formula	symmetry	system	functional	result	expt.
rhombohedral BiFeO3	-	-	r2SCAN+U	density 8.29 g/cm³; energy above competing phases 4 meV/atom	density 8.37 g/cm³
Ca3Au2Bi2	Immm	-	r2SCAN+rVV10	density 7.87 g/cm³; energy above competing phases 97 meV/atom; cohesive energy 3.56 eV/atom; states at Fermi level 0.39 per eV per atom	-
BiIn7Ga24O48	Cm	-	B3LYP	density 5.79 g/cm³; energy above competing phases 100 meV/atom	-
Mn3FeGe2	Ibam	-	r2SCAN	density 6.95 g/cm³; energy above competing phases 8 meV/atom; cohesive energy 3.85 eV/atom; states at Fermi level 0.70 per eV per atom	-
AgHg2GaSe4	I-42m	-	r2SCAN+rVV10	density 6.96 g/cm³; energy above competing phases 14 meV/atom; cohesive energy 2.68 eV/atom	-
zinc-blende TiC	F-43m	-	r2SCAN	density 3.79 g/cm³; cohesive energy 6.46 eV/atom	TiC (cubic, Fm-3m): density 4.92 g/cm³ (theoretical); TiC (rock salt, Fm-3m): cohesive energy 7.3 eV per atom
Hf2ZrGaN	Cmcm	-	r2SCAN	density 10.67 g/cm³; energy above competing phases 5 meV/atom; cohesive energy 6.39 eV/atom; states at Fermi level 0.48 per eV per atom	-
AgSb15Si16Te48	R3	-	r2SCAN+rVV10	density 5.53 g/cm³; energy above competing phases 3 meV/atom; cohesive energy 3.16 eV/atom; states at Fermi level 0.22 per eV per atom	-
Hf5Ge3O	P63/mcm	without spin polarization	r2SCAN	density 12.51 g/cm³; cohesive energy 6.38 eV/atom; states at Fermi level 0.378 per eV per atom	-
LaYO2(O2)	Cm	-	r2SCAN	density 5.71 g/cm³; energy above competing phases 29 meV/atom; cohesive energy 6.38 eV/atom	-
CaAl2Br8	C2/m	-	r2SCAN+rVV10	density 3.36 g/cm³; energy above competing phases -6 meV/atom; cohesive energy 3.49 eV/atom	-
Sc2OsZn	Fm-3m	-	r2SCAN+rVV10	density 8.43 g/cm³; energy above competing phases 22 meV/atom; cohesive energy 5.14 eV/atom; states at Fermi level 0.45 per eV per atom	-
Ti8ON3	C2/m	-	r2SCAN	density 4.97 g/cm³; energy above competing phases 20 meV/atom; cohesive energy 6.13 eV/atom; states at Fermi level 0.86 per eV per atom	-
ZrAuIn	F-43m	-	r2SCAN	density 9.90 g/cm³; energy above competing phases -73 meV/atom; cohesive energy 4.44 eV/atom	-
Ba4Pd3	C2/m	-	r2SCAN	density 5.76 g/cm³; energy above competing phases 16 meV/atom; cohesive energy 3.44 eV/atom; states at Fermi level 0.40 per eV per atom	-
La3ScO6	Ia-3	-	r2SCAN	density 5.57 g/cm³; cohesive energy 6.93 eV/atom	-
Au2Ge	Pbcn	-	r2SCAN	density 13.67 g/cm³; energy above competing phases 129 meV/atom; cohesive energy 3.45 eV/atom; states at Fermi level 0.33 per eV per atom	-
Mg17HgAl11	Cm	-	r2SCAN	density 2.63 g/cm³; energy above competing phases 9 meV/atom; cohesive energy 2.41 eV/atom; states at Fermi level 0.30 per eV per atom	-
ScHfSb	I4/mmm	-	r2SCAN+rVV10	density 8.51 g/cm³; energy above competing phases 26 meV/atom; cohesive energy 5.32 eV/atom; states at Fermi level 0.89 per eV per atom	-
W2B	I4/mcm	-	PBEsol	density 17.27 g/cm³; energy above competing phases -15 meV/atom; states at Fermi level 0.60 per eV per atom	density 17.13 g/cm³ (X-ray density)
Ti2CdC	P63/mmc	-	PBEsol	density 6.28 g/cm³; energy above competing phases 18 meV/atom; states at Fermi level 0.56 per eV per atom	-
La7TmNb24O72	Cm	no spin	r2SCAN	density 5.16 g/cm³	-
TaNb2O6	P42/mnm	-	PBEsol	density 7.28 g/cm³; energy above competing phases 31 meV/atom; states at Fermi level 0.24 per eV per atom	-
ScPdSn	Pnma	-	r2SCAN	density 7.53 g/cm³; energy above competing phases 26 meV/atom; cohesive energy 4.65 eV/atom; states at Fermi level 0.42 per eV per atom	-